Computed values

Fe3Ga2Mn3 [Pmmm], neutral Fe vacancy (V_Fe) (site 2 of 3), 32-atom simulation cell by r2SCAN -> density of states within about 0.4 eV of the Fermi energy 0.612 states/eV per atom, spin polarization near E_F -51.35 %, total spin magnetic moment of the cell 67.91 μ_B, maximum site-projected spin moment 3.680 μ_B